Calculated properties

[RPBE//rev-vdW-DF2] Ti(HCl)CpN adsorbed on N/Ti-terminated TiN(100) (remark: the same calculation in rev-vdW-DF2 missed its lab check; some starts fell apart, so it may be short-lived): formation energy E_f with respect to solid titanium and gaseous CH4, HCl, NH3 and H2 = 8.97 eV